Calculated properties

otherwise Cl-covered Si(001)-2×1, reaction BCl3(g) → BCl2* + Cl* (dissociative adsorption) at the two atoms of one dimer (bare Si and bare Si), 2.36 nm² cell by r²SCAN+rVV10 => post-reaction bond distance R(B-Si) of the newly formed bond 2.02 Å, post-reaction bond distance R(Cl-Si) of the newly formed bond 2.06 Å